Within DD-PBE0, Cl_O in a-Ga2O3 (on a threefold-coordinated O site with Ga neighbors at 1.86, 1.86 and 1.91 Å in the pristine host) (remark: a learned potential made the glass; not checked against measurements; one site in one model) is found to have a Fermi level, counted upwards from the conduction band minimum, at which the ion takes two electrons and parts into a neutral O vacancy and a distant ion (charge +1) of -1.07 eV.

Cl_O in amorphous In-Ga-Zn-O (In:Ga:Zn = 2:1:1) (site-averaged value) was studied in HSE06 (remark: a learned potential made the glass; not checked against measurements; the sites that gave a value needn't be typical), where its Fermi level, counted upwards from the conduction band minimum, at which the ion takes two electrons and parts into a neutral O vacancy and a distant ion (charge +1) equals 0.36 eV.

Within HISS, F_O in amorphous In-Ga-Zn-O (In:Ga:Zn = 1:3:6) (at an O position whose bonds to Zn were 1.97, 1.97, 1.98 and 2.07 Å long before the defect was created) (remark: a learned potential made the glass; not checked against measurements; one site in one model) is found to have a Fermi level, counted upwards from the conduction band minimum, at which the ion takes two electrons and parts into a neutral O vacancy and a distant ion (charge +1) of 0.34 eV.

Within r2SCAN, Cl_O in amorphous In-Ga-Zn-O (In:Ga:Zn = 1:2:1) (site: O, original first shell: 3 Zn at 1.93/1.94/2.01 Å + 1 Ga at 2.02 Å) (remark: a learned potential made the glass; not checked against measurements; one site in one model) is found to have a Fermi level, counted upwards from the conduction band minimum, at which the ion takes two electrons and parts into a neutral O vacancy and a distant ion (charge +1) of 1.17 eV.

Cl_O in amorphous In-Ga-Zn-O (In:Ga:Zn = 5:1:6) (O site with Ga–O = 1.84 Å and In–O = 2.06, 2.16 Å before defect formation) was studied in r2SCAN (remark: a learned potential made the glass; not checked against measurements; one site in one model; a lower form exists), where its Fermi level, counted upwards from the conduction band minimum, at which the ion takes two electrons and parts into a neutral O vacancy and a distant ion (charge +1) equals 0.30 eV.

F_O in amorphous In-Ga-Zn-O (In:Ga:Zn = 1:4:1) (site-averaged value) was studied in HSE06 (relaxed in HSE06) (remark: a learned potential made the glass; not checked against measurements; some of the neutral vacancies are shallow in r2SCAN, and may ionise in a larger cell), where its Fermi level, counted upwards from the conduction band minimum, at which the ion takes two electrons and parts into a neutral O vacancy and a distant ion (charge +1) equals 0.27 eV.

chlorine substituting for oxygen in amorphous gallium zinc oxide with Ga:Zn = 1:2 (O site with d(O–Ga) = 1.92 Å and d(O–Zn) = 1.96, 1.99, 2.09 Å in the defect-free cell) was studied in HSE06 (remark: a learned potential made the glass; not checked against measurements; one site in one model; includes a lasting rearrangement of the glass), where its Fermi level, counted upwards from the conduction band minimum, at which the ion takes two electrons and parts into a neutral O vacancy and a distant ion (charge +1) equals 0.09 eV.

F_O in amorphous In-Ga-Zn-O (In:Ga:Zn = 4:2:3) (site-averaged value) was studied in r2SCAN (remark: a learned potential made the glass; not checked against measurements; some of the neutral vacancies are shallow in r2SCAN, and may ionise in a larger cell), where its Fermi level, counted upwards from the conduction band minimum, at which the ion takes two electrons and parts into a neutral O vacancy and a distant ion (charge +1) equals 0.83 eV.

fluorine substituting for oxygen in amorphous indium gallium oxide with In:Ga = 3:1 (O site with d(O–Ga) = 1.91 Å and d(O–In) = 2.20, 2.21, 2.33 Å in the defect-free cell) was studied in DD-PBE0 (remark: a learned potential made the glass; not checked against measurements; one site in one model; includes a lasting rearrangement of the glass), where its Fermi level, counted upwards from the conduction band minimum, at which the ion takes two electrons and parts into a neutral O vacancy and a distant ion (charge +1) equals 0.70 eV.

Within HSE06, fluorine substituting for oxygen in amorphous InGaZnO4 with a low density of 4.75 g/cm³ (O site with Ga–O = 1.83 Å and In–O = 2.10, 2.21 Å before defect formation) (remark: a learned potential made the glass; not checked against measurements; one site in one model) is found to have a Fermi level, counted upwards from the conduction band minimum, at which the ion takes two electrons and parts into a neutral O vacancy and a distant ion (charge +1) of 0.14 eV.

Cl on O's site in amorphous In-Zn oxide (In:Zn = 1:3) (at an O site originally bonded to Zn at 2.02 Å, In at 2.11 Å, In at 2.11 Å, In at 2.45 Å) was studied in HSE06 (remark: a learned potential made the glass; not checked against measurements; one site in one model), where its Fermi level, counted upwards from the conduction band minimum, at which the ion takes two electrons and parts into a neutral O vacancy and a distant ion (charge +1) equals 0.72 eV.

chlorine substituting for oxygen in amorphous gallium zinc oxide with Ga:Zn = 1:1 (O site, originally CN = 3 with r(O–Ga) = 1.84, 1.86 Å and r(O–Zn) = 1.94 Å) was studied in DD-PBE0 (remark: a learned potential made the glass; not checked against measurements; one site in one model; includes a lasting rearrangement of the glass), where its Fermi level, counted upwards from the conduction band minimum, at which the ion takes two electrons and parts into a neutral O vacancy and a distant ion (charge +1) equals -0.42 eV.